DFT results

YAl3N4 [Cm], K on Y's site, an ordered alloy / DD-RSH-CAM (remark: this charge state isn't settled) / K–N nearest-neighbour bond length for charge -1 2.27 Å / Δr(K) from the lattice site, q = -1 0.20 Å / K–N nearest-neighbour bond length for charge -2 2.34 Å / Δr(K) from the lattice site, q = -2 0.09 Å
boron nitride [F-43m, no. 216], K interstitial (K<sub>i</sub>) / hybrid DFT (HSE06) (remark: the guest may have taken a host atom's site; this charge state isn't settled) / K–N nearest-neighbour bond length for charge -2 2.01 Å / K–N nearest-neighbour bond length for charge -3 2.01 Å
GaAl<sub>7</sub>N<sub>8</sub> [Cm, no. 8], K-for-Al substitution (K<sub>Al</sub>), alloy with ordered site occupancy, 2a crystallographic site with 4 adjacent nitrogen atoms, 1.90 Å away on average / DD-RSH-CAM / K–N nearest-neighbour bond length for charge -1 2.29 Å / Δr(K) from the lattice site, q = -1 0.19 Å / K–N nearest-neighbour bond length for charge -2 2.37 Å / Δr(K) from the lattice site, q = -2 0.12 Å